Crystal, Space group, Theory, Reflectivity (450 nm) [%], Reflectivity (550 nm) [%], Reflectivity (633 nm) [%], Reflectivity (650 nm) [%]
Ba4Rh2Ag5, "P2/m, no. 10", r2SCAN, 44, 48, 48, 48
Mg2Rh, "I4/mmm, no. 139", r2SCAN, 41, 58, 59, 60
Y2Ir, "Pnma, no. 62", r2SCAN, 45, 46, 50, 51
Ni3Al7, "Im-3m, no. 229", r2SCAN, 56, 61, 59, 57
Ag5Al7, Pmm2, r2SCAN, 77, 79, 79, 80
Ba2In, I4/mmm, r2SCAN, 39, 52, 50, 50
La2RuZn6, "C2/m, no. 12", r2SCAN, 53, 57, 58, 58
AgAuIn2, "Amm2, no. 38", r2SCAN, 81, 81, 80, 80
Ti5InBi2, "I4/mcm, no. 140", r2SCAN, 44, 44, 47, 48
MgHfPt4Si2, "Amm2, no. 38", r2SCAN, 46, 45, 50, 50
Ca3Ni4In7, "C2/m, no. 12", r2SCAN, 55, 61, 63, 63
CaLaNi2Al4, "Amm2, no. 38", r2SCAN, 52, 51, 49, 50